DFT results

compound, symmetry, system, functional, remark, result
AuAg₈In₃, P3m1, "substitutional cadmium impurity at the silver site (CdAg) (site 7 of 8), 1 in 32", SevenNet-0 (machine-learned potential), -, energy of substitution -0.18 eV
LaGaTeS, Pm, -, PET-MAD-S 1.6+D3(BJ) (machine-learned potential), -, average volume per atom 26.3 A^3/atom
SrCaAuAl, Amm2, "(010) surface plane, 6.5 Å film", r2SCAN, -, surface energy per unit area 0.72 J/m2
Rh3NiB2, C2/m, -, PBEsol, -, calculated E_gap 0.00 eV
CaMg2Y3, P4/mmm, "(110) surface, 5.3 Å film", r2SCAN, -, average DOS within approximately ±0.2 eV of the Fermi level 1.137 states/eV per atom
macedonite (lead titanium oxide), -, "substitutional ruthenium impurity at the titanium site (RuTi), 1 in 8", HSE06, doubtful: it includes the strain energy of another functional's geometry, energy of substitution 7.34 eV
MnS₆F₂, C2/m, "two-dimensional (2D) nanosheet, 2 layers", r²SCAN+rVV10, not the ground state, cleavage energy Ecl 0.41 J/m2
ordered Sn₀.₂₅Ge₀.₇₅, P6̄m2, "substitutional phosphorus impurity at the germanium site (PGe) (site 4 of 6), 1 in 36", vdW-DF3-opt1, doubtful: it includes the strain energy of another functional's geometry, energy of substitution 0.15 eV
monoclinic HfO2, P21/c, "Mg substituting for Hf, 25% Mg", EV93, -, M_tot per cell 2 μB; largest on-site spin moment 0.549 μB
ScNi₃Ga₂, P6₃/mmc, "(101̄0) surface plane, 7.0 Å film", HSE06, -, E_vac − EF 4.48 eV
Sc₄Ir₂Si, -, "(0001) thin film, about 15 Å thick (on the ordered crystal's own axes)", r2SCAN, -, E_vac − EF 2.60 eV
SrCo3Ge2, P6/mmm, -, TM, -, average DOS within approximately ±0.4 eV of the Fermi level 0.834 states/eV per atom
CoNi2Ir, P4/mmm, -, PBEsol, -, net magnetization 0.95 μB per atom
SrMg₂Sn₂, P4/nmm, "(100) surface plane, 7.1 Å film", PBEsol, -, surface energy per unit area 0.64 J/m2
chalcopyrite CuAlS2, I-42d, "Fe substituting for Al, 1 in 8", vdW-DF, doubtful: it includes the strain energy of another functional's geometry, energy of substitution 2.09 eV
ordered HfS₀.₅Se₁.₅, Pmn2₁, "two-dimensional (2D) nanosheet, 1 layer", mTASK, -, electron affinity (EA) 4.44 eV
Y₈Ti, -, "(100) thin film, about 10 Å thick ({110} on the underlying cubic axes)", PBEsol, -, calculated E_gap 0.00 eV
RhPCl₂, P3m1, "two-dimensional (2D) nanosheet, 1 layer", vdW-DF2, doubtful, electron affinity (EA) 5.89 eV
LaZrGe, I4/mmm, "Bi substituting for Ge, 1 in 10", PET-MAD-S 1.6 (machine-learned potential), -, energy of substitution 0.05 eV
TiPt₂Al, -, "(110) thin film, about 8 Å thick, with Ga for the outermost Al", r2SCAN, -, calculated E_gap 0.00 eV
TiVO3, R-3, "N substituting for O, 1 in 24", r²SCAN+rVV10, "doubtful: the moment doesn't fit the electron count, so bands are partly filled on this k-mesh", M_tot per cell 0.556 μB; largest on-site spin moment 1.984 μB
Sc5Fe, C2/m, -, MACE-MPA-0 (machine-learned potential), -, enthalpy of formation -0.02 eV/atom
CmCl₃, P6₃/m, -, PBEsol+U, -, largest on-site spin moment 6.762 μB
W₃B₂, P4/mbm, "(101) surface plane, 5.6 Å film", r2SCAN, -, average DOS within approximately ±0.2 eV of the Fermi level 0.486 states/eV per atom